Ca5Mn3O24Ti5Y3 (P1, no. 1) was studied in hybrid DFT (HSE06), where its computed E_gap equals 1.59 eV.
Within r²SCAN+rVV10, LiMnO4 (P2_1/c, no. 14) (spin-paired calculation) is found to have a computed E_gap of 1.79 eV.